{"formula": "(Zn, Si)-codoped w-GaN with Zn on 8.33% and Si on 8.33% of cation sites", "case": "(0001) epitaxial film, +2% biaxial strain, alloy modeled by one Ga40Zn4Si4N48 SQS", "xc": "DFT (PBEsol)", "remark": "not checked against measurements", "lattice parameter a [Å]": 3.231, "lattice constant c [Å]": 5.116}
{"formula": "the gas-phase dissociation TaO2F → TaOF + O", "xc": "ωB97M-V//ωB97X-D3(BJ)", "remark": "not checked against measurements; spin-contaminated", "bond cleavage energy at 0 K [eV]": 6.66}